Calculations on O at the asymmetric 35.4° grain boundary (1 -4 1)/(-11 -4 5) (Σ27) in L12 Al3Sc (lowest-energy structure located, 1.88 solutes per nm²) with r²SCAN (remark: not checked against measurements) yield an avg. per-solute segregation energy (ref. ground-state site in bulk Al3Sc, negative = attractive) of -1.45 eV.